Simulation summary

## Ni2GdO4 (Fd-3m)
r2SCAN meta-GGA results
total magnetic moment per atom: 1.43 μ_B/atom

## Mn4CaSi5O15 (P-1)
r2SCAN+U results
total magnetic moment per atom: 0.00 μ_B/atom

## Na5Co2S4Br (I4mm)
r2SCAN meta-GGA results
total magnetic moment per atom: 0.00 μ_B/atom

## CrCu3Se4 (P-43m)
r2SCAN meta-GGA results
total magnetic moment per atom: 0.12 μ_B/atom

## Ru2MgSr6O12 (C2/m)
r2SCAN meta-GGA results
total magnetic moment per atom: 0.00 μ_B/atom

## RuScSr2O6 (Fm-3m)
r2SCAN meta-GGA results
total magnetic moment per atom: 0.00 μ_B/atom

## Ti4SrO8 (P-1)
r2SCAN+U results
total magnetic moment per atom: 0.00 μ_B/atom

## FeTlCs2F6 (Fm-3m)
r2SCAN+U results
total magnetic moment per atom: 0.00 μ_B/atom